Crystal  Case  Functional  Remark  E_a,app along the proposed path (gas-phase reactant as reference) [eV]
conversion of adsorbed O₃ to adsorbed O₂ plus adsorbed oxygen on Ru(101̄5) covered beforehand by 0.6 p-cymene per nm²  1.69 nm² cell, cymene: p-cymene  r2SCAN+rVV10//rev-vdW-DF2  the same calculation in rev-vdW-DF2 missed its lab check on clean surfaces' barriers; the search may have missed a lower arrangement of the layer; no saddle, as the path falls straight to the products; a reactant or product has no intact minimum  -4.25